Calculated properties

When LaMoO4 (I41/amd) is calculated with PBEsol, the highest spin moment of any atom is 0.437 μB.
We ran HSE06 on a neutral Si vacancy (site 8 of 8) in SiGe (R3m) (48-atom cell) and found that its computed HOMO-LUMO gap is 0.000 eV.
We ran PET-MAD-S 1.6 (machine-learned potential) on Zr6Hf2SiCN4 (C2, monoclinic) and found that its isotropic aggregate V_S is 3.816 km/s and its Θ_D (elastic) is 508.5 K.
When a sheet of TaMoS3Se (Cm) (3 layers) is calculated with HISS (remark: doubtful), the WF is 6.17 eV.
When a v_{Ta}⁰ center (next to 5 Ta and 3 W) in MoW2Ta3 (Pm, monoclinic) (pure-element reservoirs, 36-atom supercell) is calculated with MACE-MPA-0 (machine-learned potential), the defect formation energy is 3.44 eV.
We ran MACE-MPA-0 (machine-learned potential) on V9Te8 (P1) and found that its heat of formation is -0.31 eV atom⁻¹.
We ran rVV10 on a v_{S}⁰ center (site 4 of 5) in Mo3TiS5Se3 (Cm, monoclinic) (pure-element reservoirs, 24-atom supercell) and found that its defect formation energy is 3.26 eV.
We ran r2SCAN on the Au2GeBi2(010) surface (P-1, triclinic) (t_film = 12.0 Å) and found that its WF is 4.13 eV.
When the SnPb4SSe4(010) surface (C2/m, monoclinic) (t_film = 4.3 Å) is calculated with r2SCAN, the valence band maximum below the vacuum level is 4.81 eV.
We ran LDA on ZrSnSe3Te (Cc) (remark: doubtful: it includes the strain energy of another functional's geometry) and found that its mixing enthalpy with respect to Cc Zr2Se3Te and Cc Sn2Se3Te is 43.37 meV per atom.
We ran HSE06 on B2 ZnZr and found that its computed HOMO-LUMO gap is 0.000 eV.
When the SnNb(001) surface (Cmcm, orthorhombic) (t_film = 17.7 Å) is calculated with optB88-vdW, the computed band gap is 0.00 eV.
When a Ni_{Cu} center in SnCuSb (F-43m, cubic) (site fraction 1/8) is calculated with WC (remark: doubtful: it includes the strain energy of another functional's geometry), the substitution energy E_sub is -0.41 eV.
When a v_{Rh}⁰ center in In5RhSc (P4/mmm, tetragonal) (cell size N_atoms = 28) is calculated with r2SCAN+D3(BJ), the density of states N(E) averaged over approximately E_F ± 0.4 eV is 0.362 states/eV per atom.
When ZnCd2SeTe2 (Cm, monoclinic) is calculated with LDA, the computed band gap is 0.51 eV.
When Mo3Hf (Immm, orthorhombic) is calculated with PBEsol, the density of states N(E) averaged over approximately E_F ± 0.4 eV is 0.666 states/eV per atom, the Hill-averaged shear modulus G_H is 88.72 GPa, the VRH Young's modulus is 234.9 GPa, the Poisson's ratio ν_H in the Hill approximation is 0.324, the longitudinal sound velocity v_l (polycrystalline) is 5.369 km/s and the isotropic aggregate V_S is 2.739 km/s.